Computed values

BaYZn2 (P4/mmm) was studied in r²SCAN, where its shortest Zn–Zn bond length equals 2.93 Å, its closest Y–Zn contact distance equals 3.04 Å and its closest Ba–Zn contact distance equals 3.58 Å.
Within r²SCAN, Sc4MgAg3 (Pmmm, #47) is found to have a closest Sc–Ag contact distance of 2.91 Å and a closest Sc–Mg contact distance of 2.99 Å.
Within r²SCAN, filled skutterudite BaFe4Sb12 is found to have a closest Fe–Sb contact distance of 2.59 Å and a closest Ba–Sb contact distance of 3.48 Å.
Within r2SCAN+rVV10, Cs2CuCl7 (I4/mmm, #139) is found to have a closest Cu–Cl contact distance of 2.18 Å, a shortest Cl–Cl bond length of 2.29 Å and a closest Cs–Cl contact distance of 3.71 Å.
Within r2SCAN+rVV10, Ca2IrSb2 (C2/m, #12) is found to have a closest Ir–Sb contact distance of 2.62 Å, a closest Ca–Ir contact distance of 3.10 Å and a closest Ca–Sb contact distance of 3.20 Å.
Ag6PtCl12 (R-3, #148) was studied in r2SCAN+rVV10, where its closest Pt–Cl contact distance equals 2.33 Å and its closest Ag–Cl contact distance equals 2.49 Å.
Within r²SCAN, CsMgZn3P3 (Pmm2, #25) is found to have a closest Zn–P contact distance of 2.39 Å, a closest Mg–P contact distance of 2.48 Å and a closest Cs–P contact distance of 3.75 Å.
BaCu(TeO3)2 (C2/c) was studied in r²SCAN, where its closest Te–O contact distance equals 1.84 Å, its closest Cu–O contact distance equals 1.92 Å and its closest Ba–O contact distance equals 2.74 Å.